{"formula": "Y4Ir3", "sg": "R-3m", "xc": "DFT-r2SCAN", "position of the reflectivity dip [nm]": 400, "R at the reflectance dip [%]": 36}
{"formula": "Sn2InAu3", "sg": "#139", "xc": "DFT-r2SCAN", "position of the reflectivity dip [nm]": 720, "R at the reflectance dip [%]": 80}
{"formula": "Nb4AuSnC2", "sg": "P-6m2", "xc": "DFT-r2SCAN", "position of the reflectivity dip [nm]": 530, "R at the reflectance dip [%]": 47}
{"formula": "LaPt2AuSi", "sg": "P4/nmm", "xc": "DFT-r2SCAN", "position of the reflectivity dip [nm]": 510, "R at the reflectance dip [%]": 37}